MgTi3O6, (11-20) slab, roughly 8 angstroms thick, using the ordered phase's crystallographic axes, outermost oxygen atoms replaced by selenium / hybrid DFT (HSE06) / ionization energy 5.6 eV
(110)-oriented triclinic CaSn2S5 surface (space group P-1, #2), 7.7 Å thick layer / DFT (r2SCAN) / ionization energy 6.5 eV
(100)-oriented K2NiF4-type dicalcium silicate surface, 5.3 Å thick layer / hybrid DFT (HSE06) / ionization energy 4.8 eV
Mg2Al2S2Se3 (space group P-3m1), sheet, 1 layer / r2SCAN+D3(BJ) / ionization energy 5.1 eV
(11-20)-oriented trigonal CsScCdBr6 surface (space group P312, #149), 7.0 Å thick layer / DFT (r2SCAN) / ionization energy 7.3 eV
TlHBr2, (100) slab, roughly 7 angstroms thick, using the ordered phase's crystallographic axes, outermost bromine atoms replaced by chlorine / DFT (r2SCAN) / ionization energy 6.4 eV
Zr3S2Se3Te (space group Cm), sheet, 2 layers / DFT (r2SCAN) / ionization energy 5.4 eV
(11-20)-oriented trigonal Ga3AlPSb3 surface (space group P3m1, #156), 6.3 Å thick layer / DFT (LDA) / ionization energy 5.1 eV